Calculated properties

Formula, System, Theory, Remark, Result
tetragonal (P42/nmc) HfO2 with Be on 3.12% of the cation sites and compensating vacancies on 1.56% of the O sites, "clamped to the polar phase's (111) plane at -2% biaxial strain, in its own lowest orientation, one quasi-random Hf31BeO63 cell", r2SCAN+rVV10, "the tetragonal cell is distorted, and is tetragonal only on average", Be effective coordination number 4.0; average length of bonds to Be 1.675 Å; Hf effective coordination number 6.6; average length of bonds to Hf 2.124 Å; O effective coordination number 3.2; average length of bonds to O 2.100 Å
polar orthorhombic (Pca21) ZrO2 with Be on 3.12% of the cation sites and compensating vacancies on 1.56% of the O sites, "clamped to the polar phase's (111) plane at -2% biaxial strain, in its own lowest orientation, one quasi-random Zr31BeO63 cell", r2SCAN+rVV10, -, Be effective coordination number 3.0; average length of bonds to Be 1.564 Å; Zr effective coordination number 6.7; average length of bonds to Zr 2.128 Å; O effective coordination number 3.3; average length of bonds to O 2.101 Å